Calculated properties

According to HSE, self-trapped holes (a peroxide at charge +2) in amorphous InGaZnO4 (on atoms within a few Å of an O site at the top of the valence band, originally bonded to Ga at 1.87 Å, Zn at 1.94 Å, Zn at 2.07 Å) (remark: a learned potential made the glass; not checked against measurements, and a related check on crystals missed; one site in one model) has a trap depth E_c − E_t (2+/0) of 1.52 eV and a trap level E_t − E_v (2+/0) of 0.96 eV.